DFT results

formula  symmetry  theory  result
Zr2NiSi3  Fmmm  r2SCAN  zirconium 4d density of states at the Fermi energy per eV per zirconium atom 0.31; nickel 3d density of states at the Fermi energy per eV per nickel atom 0.17; silicon 3p density of states at the Fermi energy per eV per silicon atom 0.046
GaNi$_9$Ti$_2$  No. 123  r2SCAN  titanium 3d density of states at the Fermi energy per eV per titanium atom 0.12; nickel 3d density of states at the Fermi energy per eV per nickel atom 0.52; gallium 4s density of states at the Fermi energy per eV per gallium atom 0.015; gallium 4p density of states at the Fermi energy per eV per gallium atom 0.067
Ti5In2C3  R-3m  r2SCAN  titanium 3d density of states at the Fermi energy per eV per titanium atom 0.47; indium 5s density of states at the Fermi energy per eV per indium atom 0.033; indium 5p density of states at the Fermi energy per eV per indium atom 0.13; carbon 2p density of states at the Fermi energy per eV per carbon atom 0.029
LaFeAs2  Pmma  r2SCAN  lanthanum 5d density of states at the Fermi energy per eV per lanthanum atom 0.31; lanthanum 4f density of states at the Fermi energy per eV per lanthanum atom 0.057; iron 3d density of states at the Fermi energy per eV per iron atom 0.63; arsenic 4s density of states at the Fermi energy per eV per arsenic atom 0.012; arsenic 4p density of states at the Fermi energy per eV per arsenic atom 0.13
As$_2$Pt$_2$SrY  No. 194  r2SCAN  strontium 4d density of states at the Fermi energy per eV per strontium atom 0.13; yttrium 4d density of states at the Fermi energy per eV per yttrium atom 0.28; platinum 5d density of states at the Fermi energy per eV per platinum atom 0.28; arsenic 4s density of states at the Fermi energy per eV per arsenic atom 0.020; arsenic 4p density of states at the Fermi energy per eV per arsenic atom 0.33
Ca$_5$Pd$_6$Sr  No. 71  r2SCAN  strontium 4d density of states at the Fermi energy per eV per strontium atom 0.40; calcium 3d density of states at the Fermi energy per eV per calcium atom 0.28; palladium 4d density of states at the Fermi energy per eV per palladium atom 0.15
IrRh$_5$Zn$_4$  No. 123  r2SCAN  rhodium 4d density of states at the Fermi energy per eV per rhodium atom 0.72; iridium 5d density of states at the Fermi energy per eV per iridium atom 1.07; zinc 3d density of states at the Fermi energy per eV per zinc atom 0.018
MoRu  C2/m  r2SCAN  molybdenum 4d density of states at the Fermi energy per eV per molybdenum atom 0.61; ruthenium 4d density of states at the Fermi energy per eV per ruthenium atom 0.41
GaPtSr$_2$  No. 160  r2SCAN+rVV10  strontium 4d density of states at the Fermi energy per eV per strontium atom 0.69; platinum 5d density of states at the Fermi energy per eV per platinum atom 0.31; gallium 4s density of states at the Fermi energy per eV per gallium atom 0.068; gallium 4p density of states at the Fermi energy per eV per gallium atom 1.12
Mo$_2$Ta  No. 164  r2SCAN  tantalum 5d density of states at the Fermi energy per eV per tantalum atom 0.30; molybdenum 4d density of states at the Fermi energy per eV per molybdenum atom 0.42
Gd3Al2  P42/mnm  r2SCAN  gadolinium 5d density of states at the Fermi energy per eV per gadolinium atom 0.59; gadolinium 4f density of states at the Fermi energy per eV per gadolinium atom 0.019; aluminum 3p density of states at the Fermi energy per eV per aluminum atom 0.29
La$_2$SeSn  No. 63  r2SCAN+rVV10  lanthanum 5d density of states at the Fermi energy per eV per lanthanum atom 0.81; lanthanum 4f density of states at the Fermi energy per eV per lanthanum atom 0.16; tin 5s density of states at the Fermi energy per eV per tin atom 0.007; tin 5p density of states at the Fermi energy per eV per tin atom 0.23; selenium 4p density of states at the Fermi energy per eV per selenium atom 0.074
Al$_4$IrRhY$_2$  No. 38  r2SCAN  yttrium 4d density of states at the Fermi energy per eV per yttrium atom 0.82; rhodium 4d density of states at the Fermi energy per eV per rhodium atom 0.36; iridium 5d density of states at the Fermi energy per eV per iridium atom 0.39; aluminum 3p density of states at the Fermi energy per eV per aluminum atom 0.49
Ag$_5$Sc$_4$Y  No. 123  r2SCAN  yttrium 4d density of states at the Fermi energy per eV per yttrium atom 0.85; scandium 3d density of states at the Fermi energy per eV per scandium atom 0.88; silver 4d density of states at the Fermi energy per eV per silver atom 0.060
AsO$_2$Pu$_2$  No. 164  r2SCAN  plutonium 6d density of states at the Fermi energy per eV per plutonium atom 0.079; plutonium 5f density of states at the Fermi energy per eV per plutonium atom 1.92; arsenic 4s density of states at the Fermi energy per eV per arsenic atom 0.009; arsenic 4p density of states at the Fermi energy per eV per arsenic atom 0.10; oxygen 2p density of states at the Fermi energy per eV per oxygen atom 0.034
Fe2RuSi  F-43m  r2SCAN  iron 3d density of states at the Fermi energy per eV per iron atom 0.55; ruthenium 4d density of states at the Fermi energy per eV per ruthenium atom 0.51; silicon 3p density of states at the Fermi energy per eV per silicon atom 0.10
Ti2Pd6Cu  Fmmm  r2SCAN  titanium 3d density of states at the Fermi energy per eV per titanium atom 1.14; palladium 4d density of states at the Fermi energy per eV per palladium atom 0.21; copper 3d density of states at the Fermi energy per eV per copper atom 0.11
TiV2Se4S2  P3m1  r2SCAN+rVV10  titanium 3d density of states at the Fermi energy per eV per titanium atom 0.89; vanadium 3d density of states at the Fermi energy per eV per vanadium atom 0.052; selenium 4p density of states at the Fermi energy per eV per selenium atom 0.013; sulfur 3p density of states at the Fermi energy per eV per sulfur atom 0.077
Au$_6$BaZn$_{12}$  No. 166  r2SCAN  barium 5d density of states at the Fermi energy per eV per barium atom 0.78; gold 5d density of states at the Fermi energy per eV per gold atom 0.041; zinc 3d density of states at the Fermi energy per eV per zinc atom 0.005
FeZn15  P-6m2  r2SCAN  iron 3d density of states at the Fermi energy per eV per iron atom 1.32; zinc 3d density of states at the Fermi energy per eV per zinc atom 0.007
Heusler Pd2TiSn  Fm-3m  r2SCAN  palladium 4d density of states at the Fermi energy per eV per palladium atom 0.26; titanium 3d density of states at the Fermi energy per eV per titanium atom 1.35; tin 5s density of states at the Fermi energy per eV per tin atom 0.022; tin 5p density of states at the Fermi energy per eV per tin atom 0.24
HgPt$_4$Yb  No. 216  r2SCAN  ytterbium 5d density of states at the Fermi energy per eV per ytterbium atom 0.20; ytterbium 4f density of states at the Fermi energy per eV per ytterbium atom 4.30; platinum 5d density of states at the Fermi energy per eV per platinum atom 0.39; mercury 5d density of states at the Fermi energy per eV per mercury atom 0.011
RuSn$_3$Y  No. 107  r2SCAN  yttrium 4d density of states at the Fermi energy per eV per yttrium atom 0.34; ruthenium 4d density of states at the Fermi energy per eV per ruthenium atom 0.60; tin 5s density of states at the Fermi energy per eV per tin atom 0.061; tin 5p density of states at the Fermi energy per eV per tin atom 0.20
AlTa3Te6  Pnma  r2SCAN+rVV10  aluminum 3p density of states at the Fermi energy per eV per aluminum atom 0.096; tantalum 5d density of states at the Fermi energy per eV per tantalum atom 1.12; tellurium 5s density of states at the Fermi energy per eV per tellurium atom 0.009; tellurium 5p density of states at the Fermi energy per eV per tellurium atom 0.19